DFT results

At the PBE0@PBE level, Pb₃ZrO₅ (I4/mcm) (at 1.5 GPa) shows a computed band gap of 3.16 eV.
According to PBE, Pb₃Ge₂Si (P3m1) (on the lattice of Sn3Ge2Si) has a computed band gap of 0.00 eV.
According to LDA, Li₂TeO₃ (lithium tellurite) (C2/c) has a computed smallest direct gap of 3.505 eV.
At the r2SCAN level, ordered Sn₀.₆₂₅Ge₀.₃₇₅ (P-43m) shows a formation energy of 0.04 eV per atom.
According to PBE, KAgIn₂Se₄ (I-4) has a lattice constant a of 6.813 Å, a lattice constant c of 11.09 Å, a density of 4.467 g/cm³, a mean distance to the nearest neighbour of 2.708 Å, a shortest distance from K to its first shell of neighbours of 3.145 Å and a longest distance from K to its first shell of neighbours of 3.145 Å.
According to PBE0@PBE, Li4AlTaO6 (Amm2) has a computed band gap of 5.82 eV.
According to PBEsol, Au₂ZnSnTe₄ (I-42m) (+3.38% shear strain between [110] and [001]) has a mean distance to the nearest neighbour of 2.683 Å, a shortest distance from Te to its first shell of neighbours of 2.642 Å and a longest distance from Te to its first shell of neighbours of 2.857 Å.
At the WC level, Cd₃Hg₃SSe₅ (P3m1) shows a volume of 27.6 Å³ per atom.
According to PBE, Cd2SSe (P3m1) (-1.2% biaxial strain in the (0001) plane) has a lattice constant a of 4.239 Å, a lattice constant c of 7.078 Å, a density of 5.063 g/cm³, a mean distance to the nearest neighbour of 2.590 Å, a shortest distance from Cd to its first shell of neighbours of 2.566 Å and a longest distance from Cd to its first shell of neighbours of 2.683 Å.
At the PBEsol level, PtCoSi (F-43m) shows a volume of 14.2 Å³ per atom.
According to PBEsol, Si5Ge3 (P-43m) (at 0.5 GPa) (remark: without LO-TO splitting) has a highest zone-center phonon frequency of 469 cm⁻¹.
According to PBEsol, K₂CuFeBr₆ (P4/mmm) (remark: doubtful: it includes the strain energy of another functional's geometry) has a formation energy of -1.01 eV per atom.
At the PBE+D3(BJ) level, Zn₆S₂Se₃Te (Cm) shows a mean electron effective mass of 0.12 electron masses.
At the PBE+D3(BJ) level, MnC2O6 (P21/c) (-1.2% biaxial strain in the (001) plane) shows a largest spin moment on one atom of 2.893 μB, an energy relative to the unstrained cell of 0.474 meV/atom and a mean in-plane stress, positive in tension of -0.198 GPa.
In experiments on InF3 (R-3c), the band gap is 8.2 eV. At the PBEsol level, InF₃ (indium fluoride) (R-3c) shows a computed band gap of 4.15 eV.
At the r2SCAN+rVV10+SOC level, In₅Sn (R32) (+1% biaxial strain in the (0001) plane) (remark: doubtful: the k-mesh, or the interpolation on it, may be too coarse) shows a density of states within about 0.2 eV of the Fermi level of 0.472 states/eV per atom.
At the LDA level, MgZnO2 (P3m1) shows a volume of 11.5 Å³ per atom.
At the HSEsol level, Na₂SbNbO₆ (P4/mmm) shows a computed band gap of 2.40 eV.
According to PBE, WNbVSi6 (P2) (-1.6% uniaxial strain along [001]) has a longest distance from Nb to its first shell of neighbours of 2.709 Å and a mean transverse strain of 0.283 %.
At the PBE+U level, CuNiF₄ (Cmmm) shows a largest spin moment on one atom of 1.853 μB.
According to MACE-MPA-0 (machine-learned potential), Ag₄OS (P-43m) has a volume of 22.5 Å³ per atom.
According to PBE, Zr₂MnCoSe₂ (R3m) (-3% biaxial strain in the (0001) plane) has a volume of 16.4 Å³ per atom.
According to rSCAN, TiGeSi₂O₈ (Immm) (-2% biaxial strain in the (100) plane) has a volume of 8.6 Å³ per atom.
At the PBE level, LuGaYN₃ (Imm2) (at 9 GPa) shows a lattice constant a of 3.248 Å, a lattice constant b of 4.708 Å, a lattice constant c of 9.600 Å, a density of 8.498 g/cm³, a mean distance to the nearest neighbour of 2.233 Å and a shortest distance from Y to its first shell of neighbours of 2.294 Å.
According to r2SCAN, Zr₂WTaSi₄ (Pm) has a computed band gap of 0.00 eV.
At the PBE level, Te₃MoO₁₂ (R-3) (+0.5% biaxial strain in the (0001) plane) shows a mean electron effective mass of 0.63 electron masses.
At the PBE level, Pt₁₀In₂CS (Pmmm) shows a volume of 15.8 Å³ per atom.
According to PBEsol, Sc₂InAl₂N₅ (C2/m) (+1% biaxial strain in the (010) plane) has a hole mass (harmonic mean over directions) of 0.598 m_e, an energy relative to the unstrained cell of 2.791 meV/atom and a mean in-plane stress, positive in tension of 4.528 GPa.
At the PBE level, thortveitite-type indium germanate (+5.4% shear strain between [100] and [010]) shows a hole mass (harmonic mean over directions) of 1.280 m_e.
According to PBE, MnZn₄Se₅ (R3m) (remark: doubtful: it includes the strain energy of another functional's geometry) has a formation energy of -0.63 eV per atom.
At the MACE-MPA-0 (machine-learned potential) level, Heusler TiRu₂Al (remark: without LO-TO splitting) shows a highest zone-center phonon frequency of 318 cm⁻¹.
According to PBE, Na₂HgO₂ (I4/mmm) (+2.4% biaxial strain in the (001) plane, other dimensions held) has a mean distance to the nearest neighbour of 2.150 Å, a shortest distance from Hg to its first shell of neighbours of 2.012 Å and a longest distance from Hg to its first shell of neighbours of 2.012 Å.